Na₂CuPt₂O₆ (C2/m) was studied in DFT (r2SCAN), where its calculated band gap equals 1.04 eV.
Within r²SCAN+U, BaNiFeF₇ (Cc) is found to have a mean Bader basin volume (Ba) of 23.3 Å³, a mean Bader basin volume (Ni) of 8.8 Å³, a mean Bader basin volume (Fe) of 7.2 Å³ and a mean Bader basin volume (F) of 13.1 Å³.
Within DFT (r2SCAN), Zr₃NbN (Pm-3m) is found to have a unscreened plasma energy of free electrons of 4.72 eV, a lowest plasmon of 12.88 eV, a plasmonic quality −ε1/ε2 at 633 nm of 0.19, a sunlight absorbed by an opaque piece of 40 %, a daylight through a 10 nm film of 23 % and a mean interband ε2 from 800 to 2500 nm of 37.
Within DFT (r2SCAN), RhPdCu (P4/nmm) is found to have a permittivity at 633 nm (ε1) of -18 and a permittivity at 633 nm (ε2) of 23.
Bi₂MnPtO₈ (Cmmm) was studied in DFT (r2SCAN) (remark: metallic, and in good metals electrons carry most of the heat), where its bulk over shear modulus equals 2.84, its longitudinal sound speed equals 5.39 km/s, its transverse sound speed equals 2.64 km/s, its mean sound speed equals 2.96 km/s, its Debye temperature equals 381 K and its minimum lattice thermal conductivity equals 1.1 W/(m K).
Within DFT (r2SCAN), Th5Sn3 (P63/mcm) is found to have a resistivity times mean free path along worst axis of 34.6 ×10⁻¹⁶ Ω m².
La3MnPd12 (P4/mmm) was studied in DFT (r2SCAN) (remark: metallic, and in good metals electrons carry most of the heat), where its bulk over shear modulus equals 2.96, its longitudinal sound speed equals 4.21 km/s, its transverse sound speed equals 2.03 km/s, its mean sound speed equals 2.28 km/s, its Debye temperature equals 261 K and its minimum lattice thermal conductivity equals 0.68 W/(m K).
Within r²SCAN+rVV10, MgTeO3·6H2O (R3) is found to have an electron mass (in the ab plane) of 2.5 m_e and an electron mass (along c) of 1.6 m_e.
VWPt₄ (P4/mmm) was studied in DFT (r2SCAN), where its states at the Fermi level equals 0.61 per eV per atom.
EuAl₂Cl₈ (P2/c) was studied in r²SCAN+rVV10, where its bulk over shear modulus equals 2.45, its longitudinal sound speed equals 2.97 km/s, its transverse sound speed equals 1.53 km/s, its mean sound speed equals 1.71 km/s, its Debye temperature equals 170 K and its minimum lattice thermal conductivity equals 0.37 W/(m K).
Within DFT (r2SCAN), Zr₃Ir₂Pd (Cmmm) is found to have a wavelength (dip in reflectance) of 430 nm and a reflectance (dip in reflectance) of 37 %.
MgScO(BO₃) (Pmc2₁) was studied in DFT (r2SCAN), where its mean Bader basin volume (Mg) equals 4.7 Å³, its mean Bader basin volume (Sc) equals 8.4 Å³, its mean Bader basin volume (B) equals 1.6 Å³ and its mean Bader basin volume (O) equals 14.2 Å³.
Within DFT (r2SCAN), Zr3Zn5 (Amm2) is found to have an electrons per atom (filled shells, Zr 4d) of 3.6, a band centre from the Fermi level (filled shells, Zr 4d) of -1.67 eV, an electrons per atom (filled shells, Zn 3d) of 9.9 and a band centre from the Fermi level (filled shells, Zn 3d) of -7.35 eV.
GdAcO3 (Pnma) was studied in DFT (r2SCAN), where its energy above hull equals 8 meV/atom, its cohesive energy equals 6.87 eV/atom, its density equals 8.68 g/cm³ and its formation energy with spin-orbit coupling equals -3.650 eV/atom.
Within hybrid DFT (HSE06), CaLaAuTe3 (P21/m) is found to have a calculated least direct gap of 0.92 eV, a calculated band gap with spin-orbit coupling of 0.77 eV and a calculated least direct gap with spin-orbit coupling of 0.88 eV.
CuCo₂(AsO₄)₂ (P-1) was studied in r²SCAN+U, where its elastic constant (C45) equals -7.9 GPa, its elastic constant (C46) equals 7.2 GPa and its elastic constant (C56) equals -6.6 GPa.